DFT results

compound	case	method	remark	film-to-electrode N transfer energy ΔE [eV]
shorted metal-insulator-metal capacitor with IrAl(110) electrodes and a wurtzite AlN(0001) dielectric	8 cation planes thick, CsCl-type IrAl strained to fit the film, abrupt single-domain model, polarized from bottom to top, with one N moved from the film's outermost layer into the electrode at the bottom interface, one per 83 Å², neutral cell	PBEsol on r2SCAN+rVV10 geometries	not checked against measurements; the electrode is strained by up to 5.8%; an electrode reconstructed; the defect may be spread over several sites	2.91